## HfTa2WO10 in P4, at 10 GPa
MS-PBEl results
50th-percentile optical transition energy: 7.678 eV

## NaAlSe2 in I-42d
DFT (PBEsol) results
E_form: -1.00 eV/atom

## Cs2RbSbF6 in Fm-3m, #225
PBE0 results
computed minimum vertical band gap: 6.025 eV
50th-percentile optical transition energy: 14.14 eV

## hexagonal graphite (carbon), +0.75% uniaxial strain along [1-100]
MS2 results
reflectance (589 nm): 27.39 %
index of refraction at 589 nm: 2.510
k at 589 nm: 1.227
index of refraction at 193 nm: 0.796
k at 193 nm: 0.585
observed: unstrained C (graphite, P63/mmc): refractive index 2.52 (at 550 nm, ellipsometry)